Calculated properties

Task: estimate the PBEsol (partly with r2SCAN force constants) + T-matrix result for the point defect Ni(i) in aluminum nitride (AlN) (electrically neutral) (remark: not checked against measurements).
Answer: ν_res for phonon scattering 4.5 THz